Computed values

At the DFT-PBEsol level, a (10-10) film of Y3NiIn5 (about 13 Å thick (on the ordered crystal's own axes), with Ga for the outermost In) shows a mean distance to the nearest neighbour of 2.813 Å, a height between the outermost atoms of 10.89 Å and a distance from a replaced site to the nearest atom of the rest of the film of 2.833 Å.

At the DFT (r2SCAN) level, the (100) surface of Pd3Ag8 (space group C2/m) (8.6 Å film) shows a mean distance to the nearest neighbour of 2.786 Å, a distance between the film's outermost nuclei of 8.034 Å and a shortest distance between two atoms of 2.765 Å.

At the DFT (r2SCAN) level, a (10-11) slab of Ba$_{3}$Sr$_{2}$In$_{4}$ (space group P-3m1) (d$_{slab}$ = 4.6 Å) shows a mean distance to the nearest neighbour of 3.475 Å, a distance between the film's outermost nuclei of 3.944 Å and a shortest distance between two atoms of 3.360 Å.

At the DFT (r2SCAN) level, a (001) slab of La$_{5}$P$_{4}$As (space group Immm) (d$_{slab}$ = 10.6 Å) shows a mean distance to the nearest neighbour of 2.934 Å, a distance between the film's outermost nuclei of 8.469 Å and a shortest distance between two atoms of 2.891 Å.